{"formula": "RhZn", "sg": "Pm-3m", "xc": "r2SCAN meta-GGA", "energy to give off solid Zn [eV per Zn atom]": 0.87, "mass that the first step gives off as Zn [%]": 38.9}
{"formula": "PbZn2O4", "sg": "Imma", "xc": "r2SCAN meta-GGA", "remark": "the crystal is unstable", "energy to give off solid Zn [eV per Zn atom]": 3.18}